DFT results

## wurtzite gallium monophosphide(11$\bar{2}$0) surface (P6$_{3}$mc), slab thickness = 3.8 Å
LDA results
surface energy: 0.76 J/m²
experimental value: GaP (zinc-blende, F-43m): surface energy = 1.9 J/m² ((110) face)

## CdMgTe$_{3}$Zn (P6$_{3}$mc)
HSE06@PBE results
calculated smallest direct gap: 1.799 eV

## Ba2SrPt3Sb3 (R32), (10-10) surface, 4.5 Å film
PBEsol results
calculated band gap: 0.00 eV

## ordered Nb$_{0.5}$Ta$_{0.5}$Mo(110) surface (Fm$\bar{3}$m), slab thickness = 6.8 Å
PBE results
density of states within about 0.2 eV of the Fermi level: 1.166 states/eV per atom

## ordered AlAs$_{0.5}$Sb$_{0.5}$ (Cm)
SCAN results
calculated band gap: 0.93 eV

## ordered W$_{0.5}$Mo$_{0.5}$Te$_{1.5}$Se$_{0.5}$, 2D sheet
LAK results
remark: doubtful: it includes the strain energy of another functional's geometry
energy of mixing from WMoSe4 and WMoTe4 as such sheets: 14.84 meV/atom

## SnC, sheet
PBEsol results
mean in-plane Young's modulus of the sheet: 98.99 N/m

## NbCo2Al (P4/mmm), neutral Al-on-Nb antisite, 32-atom cell, from the pure elements
rSCAN results
remark: doubtful: it includes the strain energy of another functional's geometry
defect formation energy: -0.20 eV

## rhodium monoboride (P6$_{3}$/mmc), neutral B vacancy (V$_{\mathrm{B}}$), supercell of 32 atoms
PBEsol results
density of states within about 0.4 eV of the Fermi level: 0.209 states/eV per atom

## α-quartz SiO2 (P3121), (0001) surface, 7.4 Å film
PBE results
mean distance to the nearest neighbour: 1.592 Å
distance between the film's outermost nuclei: 6.664 Å
shortest distance between two atoms: 1.526 Å

## AlAs$_{2}$Ga$_{2}$N(100) surface (I$\bar{4}$m2), slab thickness = 3.7 Å
MS2 results
calculated band gap: 0.63 eV

## hcp gold(0001) surface, slab thickness = 9.6 Å
PET-OMat-S (machine-learned potential) results
surface energy: 0.62 J/m²
experimental value: Au (Fm-3m): mean surface energy = 1.37 J/m² (measurement temperature uncertain)

## magnesium aluminium hydride (P$\bar{3}$m1), 2D sheet, 1L
PET-MAD-S 1.6+D3(BJ) (machine-learned potential) results
cleavage energy: 0.43 J/m²

## CN$_{3}$Nb$_{3}$Ta (P4mm)
LDA results
lattice constant a: 3.075 Å
lattice constant c: 8.869 Å
density: 10.17 g/cm³
mean distance to the nearest neighbour: 2.175 Å
mean distance from Nb to its 6 nearest neighbours: 2.195 Å

## MgZn2O3 (Imm2), (010) surface, 14.7 Å film
SevenNet-l3i5+D3(BJ) (machine-learned potential) results
surface energy: 1.21 J/m²

## ordered AlSe$_{0.75}$S$_{0.25}$ (P3m1), Zn atom occupying an Al lattice site (Zn$_{\mathrm{Al}}$) (site 2 of 4), 1 of 16 replaced
PBE+D3(BJ) results
lattice constant a: 3.709 Å
lattice constant c: 15.82 Å
mean distance from the doped site to its 4 nearest neighbours: 2.412 Å
change in volume per atom: -1.258 %